wurtzite aluminum nitride (P6_3mc), S atom occupying a N lattice site complexed with a Zr atom occupying an Al lattice site, charge -1, spin 1/2, about C1 symmetry, nucleus: Al with 3 N at 1.85 to 1.87 Å and 1 S at 2.18 Å, 3.77 Å from the atom with the most spin
functional: r2SCAN on HSE06 geometries
remark: the ground state is unsure; the isotropic part lacks core polarization
isotropic ²⁷Al hyperfine coupling a: 21.1 MHz
axial ²⁷Al hyperfine coupling b (A∥ = a + 2b): 2.01 MHz